First-principles data

compound & symmetry & case & functional & result \\
\hline
Li2 O3 Si1 & Cmc2_1, no. 36 & -1.6% (100) biaxial strain & DFT (LDA) & longest center-to-vertex distance in the Li coordination polyhedron 2.068 Å; ε_⊥ (normal to the (100) plane) 1.168 % \\
Al6 Ti1 W1 & P4/mmm, no. 123 & - & PET-MAD-S 1.6 (machine-learned potential) & average volume per atom 15.1 Å³ per atom \\